rMS-RPBEl gives LiCu2Si (#225) a density of states within about 0.2 eV of the Fermi level of 0.217 states/eV per atom and a mean Fermi velocity of 10.96 10⁵ m/s.

DFT-HSE06 predicts that a (11-20)-oriented surface of MgLaNi2Si2 (#164) (slab thickness = 4.1 Å) has a density of states within about 0.2 eV of the Fermi level of 0.531 states/eV per atom.

DFT-r2SCAN gives the (11-20) surface of LaHfGe3 (P63/mmc) (12.8 Å film) a density of states within about 0.2 eV of the Fermi level of 0.303 states/eV per atom.

DFT-r2SCAN predicts that a (100)-oriented surface of VRh2Ga (#139) (slab thickness = 5.9 Å) has a density of states within about 0.2 eV of the Fermi level of 0.780 states/eV per atom, a spin polarisation near the Fermi level of 32.55 % and a largest spin moment on one atom of 2.094 μB.

r2SCAN+D3(BJ) gives NpSe3 (#11) a density of states within about 0.2 eV of the Fermi level of 0.413 states/eV per atom, a spin polarisation near the Fermi level of 100 % and a largest spin moment on one atom of 3.071 μB.

DFT (LDA) gives the (10-10) surface of Ni2Cu7 (P-31m) (11.2 Å film) a density of states within about 0.2 eV of the Fermi level of 0.660 states/eV per atom.

DFT-HSE06 gives a film with its surfaces parallel to the (0001) planes of TiZn3 (t ≈ 8 Å, outermost Zn atoms replaced with Pt) a density of states within about 0.2 eV of the Fermi level of 0.454 states/eV per atom.

DFT-HSE06 predicts that La2Pt3NiIn2 (P3m1) has a density of states within about 0.2 eV of the Fermi level of 0.411 states/eV per atom.